Q: What does RPBE//rev-vdW-DF2 give for the reaction AlF* → Al* + F* on Al-terminated γ-TiAl(110) (remark: this method puts whole depositions too far uphill)?
A: The reaction energy E_rxn, non-interacting separate adsorbates is 0.95 eV.

Task: estimate the HSE06-D3(BJ)//r2SCAN+rVV10 result for the etch step Cl2(g) → Cl (on 1 O and 2 Sr) + Cl (on 2 Sr) (Cl2 breaking its Cl-Cl bond) on (001)-oriented tetragonal SrTiO₃ with a clean SrO-terminated surface (lateral cell area of 1.21 nm²) (remark: not checked against measurements).
Answer: reaction energy relative to the separated reactants -2.29 eV

Q: What does RPBE//rev-vdW-DF2 give for the reaction CH3C(CH2)NC(CH3)NC(CH2)CH2* + O* → CH3C(CH)NC(CH3)NC(CH2)CH2* + OH* on Cu(111) (remark: not checked against measurements)?
A: The reaction energy E_rxn, non-interacting separate adsorbates is -0.20 eV.

Q: What does RPBE//rev-vdW-DF2 give for the decomposition of adsorbed MoO₂(HCl)NCl to adsorbed MoO₂NCl and HCl over the Mo/N-terminated (001) surface of β-Mo₂N (remark: this method puts whole depositions too far uphill)?
A: The reaction energy E_rxn, non-interacting separate adsorbates is 0.06 eV.